Computed values

Within HSEsol, Al2PAs (P-4m2) is found to have a calculated Eg (direct) of 2.064 eV.

Within PBEsol0, half-Heusler TiNiSn (F-43m) is found to have a calculated Eg (direct) of 2.256 eV.